DFT results

Task: estimate the rSCAN result for a neutral Si vacancy in Lu2Si2O7 [P41212] (44-atom cell, from the pure elements) (remark: doubtful: it includes the strain energy of another functional's geometry).
Answer: formation energy E_f 13.74 eV

Task: estimate the r²SCAN+rVV10 result for HfTa3Mn8 [P3m1] (remark: doubtful: it includes the strain energy of another functional's geometry).
Answer: ΔEf -0.13 eV/atom

Q: What does r2SCAN give for the (010) surface of NaNiO2 [Pmmn] (6.8 Å film)?
A: The total magnetic moment per atom is 0.25 μB per atom.

Task: estimate the PBEsol+DMFT result for the (100) surface of Nb₂Fe [I4/mmm, no. 139] (film thickness 6.2 Å).
Answer: highest long-lived on-site d-electron moment in the paramagnetic (PM) phase 1.842 μB, max. d-shell μ_inst 2.390 μB and effective mass enhancement 2.454

Task: estimate the r2SCAN result for a Se-for-Te substitution (next to 3 Pb and 3 Sn) in Pb₃SnTe₄ [R3̄m, no. 166] (1 of 16 replaced) (remark: doubtful: the cells may differ in a second way, such as a distortion that only some of them made, so their differences needn't come from the stated change).
Answer: unit-cell edge length a 4.573 angstrom, c 45.29 angstrom and volume change per atom -0.312 %

Task: estimate the r2SCAN result for the (100) surface of Co₂Ni₃Cu₂ [I4mm, no. 107] (film thickness 4.9 Å).
Answer: WF 4.64 eV

Q: What does SevenNet-0 (machine-learned potential) give for the (110) surface of Ba2AuSb [Fm-3m] (8.6 Å film)?
A: The E_surf is 0.33 J m⁻².

Q: What does r2SCAN give for Ag₈As [I4/mmm, no. 139]?
A: The unit-cell edge length a is 8.707 angstrom and the c is 4.147 angstrom.

Task: estimate the MS-B86bl result for the (101̄0) surface of MgZrSb₂ [P3̄m1, no. 164] (film thickness 10.6 Å).
Answer: WF 4.57 eV

Task: estimate the HISS result for a Sn-for-Ta substitution (site 3 of 4) in Ta₄Nb₂VC₇ [R3m, no. 160] (with 25% tin).
Answer: electronic density of states near the Fermi level (within about 0.4 eV) 0.205 states/eV per atom

Task: estimate the r²SCAN+SOC result for Sc substituting for Zr in ZrRuNiIn [F-43m] (1 in 8).
Answer: electronic density of states near the Fermi level (within about 0.4 eV) 0.620 states/eV per atom

Q: What does PBEsol give for HfTiRh6In4 [Amm2]?
A: The atomic volume is 16.0 Å³ per atom.

Q: What does PBEsol give for MgAgSb [I4̄c2, no. 120]?
A: The electronic density of states near the Fermi level (within about 0.4 eV) is 0.120 states/eV per atom.

Task: estimate the r2SCAN result for SnZnHg₂S₄ [P4̄2m, no. 111].
Answer: conduction-band effective mass 0.43 m0

Q: What does HSE06 give for Cd₆ZnSe₃Te₄ [Cm, no. 8]?
A: The calculated width of the largest electronic gap close to EF is 1.369 eV and the calculated energy separation between the highest filled and lowest empty states is 1.369 eV.

Q: What does PBEsol+DMFT give for a neutral vacancy on the Cu sublattice (4-fold site) in CsCuBr₃ [I4/mmm, no. 139] (30-atom supercell)?
A: The highest long-lived on-site d-electron moment in the paramagnetic (PM) phase is 0.035 μB and the max. d-shell μ_inst is 0.436 μB.

Q: What does r2SCAN give for neutral Ga on the Al site (site 1 of 4) in Ga₂Al₄P₃As₃ [Pm, no. 6] (24-atom supercell)?
A: The average outward movement of the atoms coordinating the defect site is 0.004 angstrom and the largest host-atom relaxation distance is 0.008 angstrom.

Q: What does HSE06 give for a neutral vacancy on the Cd sublattice in Mg₂CdZnTe₄ [I4̄2m, no. 121] (32-atom supercell) (remark: doubtful: the k-mesh, or the interpolation on it, may be too coarse)?
A: The calculated width of the largest electronic gap close to EF is 1.595 eV, the total spin magnetic moment of the cell is 2 μB and the largest atomic spin magnetic moment is 0.290 μB.

Q: What does PBEsol give for La₄Zn₂O [I4/mmm, no. 139]?
A: The ΔEf is -0.93 eV/atom.

Task: estimate the r2SCAN result for a neutral Cu interstitial in LaCrF₆ [Fm3̄m, no. 225] (32-atom supercell) (remark: doubtful: two programs disagree under PBEsol).
Answer: total spin magnetic moment of the cell 13 μB

Task: estimate the PBEsol result for a neutral Ca vacancy (site 5 of 5) in Ca5MnP4 [Cm] (30-atom cell, from the pure elements) (remark: not the ground state).
Answer: formation energy E_f 2.91 eV

Task: estimate the mBEEF result for the (100) surface of Sc2Au6In [C2/m] (8.7 Å film).
Answer: electronic density of states near the Fermi level (within about 0.2 eV) 0.388 states/eV per atom

Task: estimate the PET-MAD-S 1.6 (machine-learned potential) result for NaHgF₃ [R3c, no. 161].
Answer: polycrystalline shear modulus in the Voigt-Reuss-Hill approximation 13.22 GPa, aggregate Young's modulus Y (VRH) 35.86 GPa, elastic tensor component C11 75.62 GPa, elastic tensor component C12 48.53 GPa, elastic tensor component C13 32.31 GPa and elastic tensor component C33 38.22 GPa

Q: What does PBEsol give for the (112̄0) surface of Cd₃Zn₂Se₂Te₃ [R3m, no. 160] (film thickness 4.4 Å)?
A: The E_surf is 0.26 J m⁻².

Task: estimate the r2SCAN result for a Te-for-Al substitution in NiAl₂O₄ [I4₁/amd, no. 141] (1 of 8 replaced).
Answer: electronic density of states near the Fermi level (within about 0.4 eV) 0.164 states/eV per atom, spin polarisation near the Fermi level -99.97 %, total spin magnetic moment of the cell 7 μB and largest atomic spin magnetic moment 1.572 μB

Q: What does LDA give for a Sn-for-Mn substitution (next to 3 F and 3 S) in LiMn₃S₄F₂ [P3̄m1, no. 164] (1 of 9 replaced) (remark: doubtful: it includes the strain energy of another functional's geometry)?
A: The substitution energy E_sub is 0.99 eV.

Q: What does r²SCAN+SOC give for LuPd₂Au₂ [C2/m, no. 12]?
A: The electronic density of states near the Fermi level (within about 0.4 eV) is 0.436 states/eV per atom.

Q: What does r²SCAN+rVV10 give for a two-dimensional structure of Ge₆SnSe₈ [R3̄, no. 148] (thickness of 2 layers)?
A: The conduction-band effective mass is 0.48 m0.

Q: What does HSE06 give for Rb₂CaZn₂Se₃S [Cm, no. 8]?
A: The atomic volume is 27.9 Å³ per atom.

Task: estimate the LDA+U result for Sr₂La₂CoTe₂O₁₂ [R3̄, no. 148].
Answer: total magnetic moment per atom 0.16 μB per atom

Task: estimate the r2SCAN result for a neutral vacancy on the Al sublattice (site 3 of 4) in In₂Al₄P₅As [P3m1, no. 156] (48 atoms per supercell, pure elements as reference).
Answer: formation energy E_f 4.94 eV

Q: What does HISS give for the (100) surface of Ni₅Ge [C2/m, no. 12] (film thickness 11.0 Å) (remark: doubtful: the run may have ended in a false, metastable or unconverged electronic or spin state)?
A: The WF is 4.00 eV.